DFT results

gas-phase formation of MoHF₅ and SiH₃SiH₂F from MoF₆ and Si₂H₆ via ligand exchange; transition-state theory with Eckart tunneling on ωB97M-V//ωB97X-D3(BJ) (remark: not checked against measurements); base-10 logarithm of the high-pressure-limit probability of reaction per collision at 100 °C -17.2; base-10 logarithm of the high-pressure-limit probability of reaction per collision at 200 °C -14.6; base-10 logarithm of the high-pressure-limit probability of reaction per collision at 300 °C -12.8; base-10 logarithm of the high-pressure-limit probability of reaction per collision at 400 °C -11.6
gas-phase reaction of RhCl(CO)₂ with SiH₂Cl₂ giving the oxidative-addition product Rh(SiH₂Cl)Cl₂(CO)₂; transition-state theory with Eckart tunneling on ωB97M-V//ωB97X-D3(BJ) (remark: this method missed its lab check on rates; overstated, as the saddle lies below the reactants; may be far slower at low pressure); base-10 logarithm of the high-pressure-limit probability of reaction per collision at 100 °C -2.1; base-10 logarithm of the high-pressure-limit probability of reaction per collision at 200 °C -3.0; base-10 logarithm of the high-pressure-limit probability of reaction per collision at 300 °C -3.5; base-10 logarithm of the high-pressure-limit probability of reaction per collision at 400 °C -3.9
hydroxylated monoclinic ZrO₂(-111) facet bearing 4.5 bridging OH groups per square nanometer, reaction [C6H5N]H* + MoO2Cl2 → [C6H5N]MoO2Cl* + HCl at a full inhibitor layer of aniline (bound by aniline + OH* → C6H6N* + H2O; 2.3 per nm²), less one molecule per cell,, cell footprint 1.33 nm², gas pressure set to 10 Pa; transition-state theory on rev-vdW-DF2//r2SCAN+rVV10 (remark: not checked against measurements; an upper limit; with estimated vibrations); log10 of the probability of reaction per gas-surface collision at 400 °C 0.0
gas-phase ligand exchange Mo(CH2CHCH2)Cp(CO)2 + Al(CH3)3 → Mo(CH2CHCH2)(CH3)(CO)2 + Al(CH3)2Cp; transition-state theory with Eckart tunneling on ωB97M-V//ωB97X-D3(BJ) (remark: not checked against measurements); base-10 logarithm of the high-pressure-limit probability of reaction per collision at 100 °C -28.9; base-10 logarithm of the high-pressure-limit probability of reaction per collision at 200 °C -23.4; base-10 logarithm of the high-pressure-limit probability of reaction per collision at 300 °C -20.4; base-10 logarithm of the high-pressure-limit probability of reaction per collision at 400 °C -18.2
amorphous Al2O3 with 7.2 OH per nm², reaction [C4H9O3P]H* + Mo(NtBu)2(NMe2)2 → [C4H9O3P]Mo(NtBu)2(NMe2)* + HNMe2 (Mo(NtBu)2(NMe2)2 = bis(tert-butylimido)bis(dimethylamido)molybdenum) at a full inhibitor layer of butylphosphonic acid (bound by BuPO3H2 + OH* → PC4H10O3* + H2O; 5.4 per nm²), 1.11 nm² cell, gas at 10 Pa; transition-state theory on optB88-vdW//r2SCAN+rVV10 (remark: not checked against measurements; one patch of a glass that a learned potential made; the reference layer relaxed to a lower form; the slab has a lower form; with estimated vibrations); log10 of the probability of reaction per gas-surface collision at 250 °C -7.7
protonolysis reaction TaF₅(g) + HI(g) → TaF₄I(g) + HF(g); transition-state theory with Eckart tunneling on ωB97M-V//ωB97X-D3(BJ) (remark: this method missed its lab check on rates); base-10 logarithm of the high-pressure-limit probability of reaction per collision at 100 °C -9.2; base-10 logarithm of the high-pressure-limit probability of reaction per collision at 200 °C -8.0; base-10 logarithm of the high-pressure-limit probability of reaction per collision at 300 °C -7.2; base-10 logarithm of the high-pressure-limit probability of reaction per collision at 400 °C -6.6
amorphous Ta₂O₅ with 4.7 OH/nm², reaction [C4H9S]* + MoCl5 → Cl* + [C4H9S]MoCl4 at a full inhibitor layer of butanethiol (bound by BuSH + OH* → C4H9S* + H2O; 3.1 per nm²), less one molecule per cell,, cell footprint 1.27 nm², gas pressure set to 10 Pa; transition-state theory on rev-vdW-DF2//r2SCAN+rVV10 (remark: not checked against measurements; one patch of a glass that a learned potential made; the slab has a lower form; with estimated vibrations); log10 of the probability of reaction per gas-surface collision at 400 °C 0.0
gas-phase reaction in which NH₃ adds oxidatively to the acetylacetonato complex Rh(acac)(CO) to produce RhH(acac)(NH₂)(CO), acac: acetylacetonate; transition-state theory with Eckart tunneling on ωB97M-V//ωB97X-D3(BJ) (remark: this method missed its lab check on rates; may be far slower at low pressure; the pair may be trapped as a complex); base-10 logarithm of the high-pressure-limit probability of reaction per collision at 100 °C -5.3; base-10 logarithm of the high-pressure-limit probability of reaction per collision at 200 °C -5.1; base-10 logarithm of the high-pressure-limit probability of reaction per collision at 300 °C -5.0; base-10 logarithm of the high-pressure-limit probability of reaction per collision at 400 °C -4.9
Cu₂O(100) surface bearing 5.6 bridging OH groups per nm², representing the native oxide of copper, reaction Ru(PhEt)(Et-chd) → Ru(PhEt)* + Et-chd (Ru(PhEt)(Et-chd) = (1-ethyl-1,4-cyclohexadiene)(ethylbenzene)ruthenium), cell footprint 1.43 nm², gas pressure set to 10 Pa; transition-state theory on r2SCAN+rVV10 (remark: this method missed its lab check on sticking probabilities; a higher saddle may lie on the way; a lower path may exist; with estimated vibrations); log10 of the probability of reaction per gas-surface collision at 250 °C -19.2
amorphous Si3N4 with 4.3 NH2 and 4.3 NH per nm², reaction N-H* + SiCl4 → N-SiCl3* + HCl, 1.16 nm² cell, gas at 10 Pa; transition-state theory on HSE06-D3(BJ)//r2SCAN+rVV10 (remark: r2SCAN+rVV10 missed its lab check on sticking probabilities; its edge-sharing tetrahedra may be unusually reactive; one patch of a glass that a learned potential made; the slab has a lower form); log10 of the probability of reaction per gas-surface collision at 250 °C -0.1
gas-phase silylation ScCp2Cl + SiH4 → Sc(SiH3)Cp2 + HCl; transition-state theory with Eckart tunneling on ωB97M-V//ωB97X-D3(BJ) (remark: not checked against measurements); base-10 logarithm of the high-pressure-limit probability of reaction per collision at 100 °C -27.6; base-10 logarithm of the high-pressure-limit probability of reaction per collision at 200 °C -22.1; base-10 logarithm of the high-pressure-limit probability of reaction per collision at 300 °C -18.8; base-10 logarithm of the high-pressure-limit probability of reaction per collision at 400 °C -16.5
the gas-phase abstraction Ir(EtCp)(cod) + OH → Ir(cyclo[CH2CH2CHCHCH2CHCHCH])(EtCp) + H2O, cod: 1,5-cyclooctadiene; transition-state theory with Eckart tunneling on ωB97M-V//ωB97X-D3(BJ) (remark: not checked against measurements; overstated, as the saddle lies below the reactants); base-10 logarithm of the high-pressure-limit probability of reaction per collision at 100 °C -2.0; base-10 logarithm of the high-pressure-limit probability of reaction per collision at 200 °C -2.5; base-10 logarithm of the high-pressure-limit probability of reaction per collision at 300 °C -2.8; base-10 logarithm of the high-pressure-limit probability of reaction per collision at 400 °C -2.9